Simulation summary

YAuAl$_3$ in Pnma, recoil-free γ-ray resonance absorption by gold-197 | r²SCAN | gold quadrupole splitting Δ 0.88 mm/s | V$_{zz}$ at the Au nucleus 8.26 ×10²¹ V/m² | gold electric field gradient (EFG) asymmetry parameter 0.03